Simulation summary

cubic Y2O3 in Ia-3, Co on Y's site, charge +2, spin 3, on the Y site with 6 O at a mean 2.28 Å, about C1 symmetry, nucleus: Co with 4 O at 1.83 to 1.85 Å, part of the defect and with the most spin
functional: HSE06
remark: transition-metal guests' couplings missed their lab check; a lower, rearranged state exists; the orbital term is left out, and may be large
isotropic HFC a_iso for cobalt-59: -140 MHz
anisotropic ⁵⁹Co hyperfine parameter b (A∥ = a + 2b): 1.16 MHz

wurtzite AlN in P63mc, Co_Al center, charge 0, spin 2, about Cs symmetry, nucleus: Co with 4 N at 1.93 to 1.96 Å, part of the defect and with the most spin
functional: PBEsol on HSE06 geometries
remark: transition-metal guests' couplings missed their lab check; not a gapped ground state in this method; the orbital term is left out, and may be large
isotropic HFC a_iso for cobalt-59: -91.0 MHz
anisotropic ⁵⁹Co hyperfine parameter b (A∥ = a + 2b): 8.26 MHz

rutile TiO2 in P42/mnm, Co on Ti's site, charge 0, spin 1/2, about C1 symmetry, nucleus: Co with 6 O at 1.85 to 1.91 Å, part of the defect and with the most spin
functional: HSE06
remark: transition-metal guests' couplings missed their lab check; a lower, rearranged state exists; the orbital term is left out, and may be large
isotropic HFC a_iso for cobalt-59: -113 MHz
anisotropic ⁵⁹Co hyperfine parameter b (A∥ = a + 2b): -126 MHz